{"formula": "gas-phase reaction SeH(OEt) → SeH + OEt", "xc": "PBE0-D3(BJ)", "Se-O distance to the leaving ligand in the reactant [Å]": 1.791, "total Wiberg-Mayer bond order to the leaving ligand": 0.89, "relaxed force constant of the bond that breaks [N/m]": 351, "Bader charge on the leaving ligand in the reactant [e]": -0.47, "electronic dissociation energy to unrelaxed fragments [kJ/mol]": 238}
{"formula": "free-standing (100)-oriented anatase TiO2 film (I41/amd, 8 cation layers thick)", "case": "clean slab", "xc": "r2SCAN+rVV10", "remark": "not checked against measurements", "mean cation Bader charge in cation layer 1 (counted from the surface, mean of both faces) [e]": 2.28, "mean cation Bader charge in cation layer 2 (counted from the surface, mean of both faces) [e]": 2.33, "mean cation Bader charge in cation layer 3 (counted from the surface, mean of both faces) [e]": 2.36, "mean cation Bader charge in cation layer 4 (counted from the surface, mean of both faces) [e]": 2.36}
{"formula": "gaseous HfH2F", "case": "name: fluorodihydridohafnium", "xc": "ωB97M-V without VV10//ωB97X-D3(BJ)", "remark": "a structure keeps a stray imaginary mode", "dipole moment [D]": 0.40}
{"formula": "Zn in place of one Al atom 4.0 Å below the Al-terminated Al3Ta(110) surface", "xc": "BEEF-vdW on rescaled rev-vdW-DF2 geometries", "remark": "the same calculation in rev-vdW-DF2 missed its lab check on pure metals", "substitution energy (Zn taken from solid Zn, Al returned to solid Al) [eV]": 0.38}
{"formula": "isolated neutral Na–Ba atom pair", "case": "lowest state found, E(AB) − E(A) − E(B)", "xc": "scalar-relativistic MP2", "remark": "not checked against measurements", "interaction energy (0.5 Å apart) [eV]": 1157.4, "interaction energy (0.6 Å apart) [eV]": 687.2, "interaction energy (0.7 Å apart) [eV]": 422.7, "interaction energy (0.8 Å apart) [eV]": 261.3, "interaction energy (0.9 Å apart) [eV]": 166.1, "interaction energy (1 Å apart) [eV]": 110.3}
{"formula": "Zn-O bond-breaking reaction between HF and Zn(OH)(H2O)2-OGa(OH)2(H2O) in water (model cluster for oxides of In, Ga, Zn or Sn, including IGZO and ITO)", "case": "3 additional explicit water molecules, 1 M etchant, pathway in which the metal first binds the incoming group", "xc": "ωB97M-V/C-PCM//B3LYP-D4", "remark": "this method missed its lab check; includes the metal's uptake of water; the metal may hold too few waters; forms with a further bridge, which can be much lower, were left out", "Gibbs energy of the reactant complex relative to the separated reactants (25 °C) [kJ/mol]": -24.4, "Gibbs energy of the first transition state relative to the separated reactants (Zn-F forms, 25 °C) [kJ/mol]": -11.4, "Gibbs energy of the intermediate relative to the separated reactants (with the bond whole and a new group other than water on the metal, 25 °C) [kJ/mol]": -36.1, "Gibbs energy of the second transition state relative to the separated reactants (Zn-O breaks, 25 °C) [kJ/mol]": -17.2, "Gibbs energy of the product complex relative to the separated reactants (25 °C) [kJ/mol]": -25.5}
{"formula": "IrO2", "sg": "P42/mnm", "case": "H migration by the interstitial mechanism, no tunneling, direction unspecified", "xc": "r2SCAN + harmonic transition-state theory", "remark": "not checked against measurements", "ratio of deuterium's diffusivity to hydrogen's (100 °C)": 0.25, "ratio of deuterium's diffusivity to hydrogen's (400 °C)": 0.43, "ratio of deuterium's diffusivity to hydrogen's (800 °C)": 0.56}
{"formula": "amorphous mixed oxide of indium, gallium and zinc in the atomic proportions 5:1:6", "case": "Zn atom (bonded to 5 O; 3.98 Å from the defect) at an O vacancy (charge 0; the missing O was bonded to 1 In, 1 Ga and 2 Zn; nearest metals Ga at 1.5 Å, In at 2.0 Å, Zn at 2.1 Å, Zn at 2.8 Å and Zn at 2.9 Å)", "xc": "r2SCAN", "remark": "not checked against measurements; a learned potential made the glass; with the core hole its sign may differ", "initial-state Zn 1s binding-energy shift (relative to its element's mean in the defect-free film) [eV]": -0.16, "initial-state Zn 1s binding-energy shift (relative to the same atom without the defect) [eV]": -0.46}
{"formula": "amorphous In-Ga-Zn oxide (In:Ga:Zn = 4:1:1)", "case": "12 Ga atoms, defect-free, quenched sample 2", "xc": "r2SCAN with semicore states", "remark": "such values missed their lab check; a learned potential made the glass", "mean size of the quadrupole coupling C_Q of ⁷¹Ga (over all) [MHz]": 17.4, "mean size of the quadrupole coupling C_Q of ⁷¹Ga (over the 7 bonded to 4 O) [MHz]": 18.5, "mean size of the quadrupole coupling C_Q of ⁷¹Ga (over the 5 bonded to 5 O) [MHz]": 15.7}
{"formula": "amorphous In-Zn oxide (In:Zn = 1:3)", "case": "O atom (bonded to 1 In and 2 Zn at 1.98 to 2.08 Å), defect-free, quenched sample 1", "xc": "r2SCAN with semicore states", "remark": "such values missed their lab check; a learned potential made the glass", "quadrupole coupling C_Q of ¹⁷O [MHz]": 2.35}
{"formula": "an interstitial H2 molecule in amorphous In-Ga-Zn oxide (In:Ga:Zn = 3:1:1)", "xc": "HISS", "remark": "a learned potential made the glass; not checked against measurements", "standard deviation over sites beside voids of the lowest single-hop barrier (charge 0, from H2 to one H on metal and a hydroxyl) [eV]": 0.25, "standard deviation over sites beside voids of the lowest single-hop barrier (charge 0, H2 moves to another place) [eV]": 0.53}
{"formula": "a-SiC:H with 42 at.% H (modeled as Si40C44H60)", "case": "one CO2 molecule", "xc": "rev-vdW-DF2 on r2SCAN+rVV10 geometries", "remark": "not checked against measurements; the glass is a bond-switching model; for the intact gas, which may also react with the glass", "solution energy at the lowest site (from the free gas, negative if bound, median over 5 cells) [eV]": -0.10}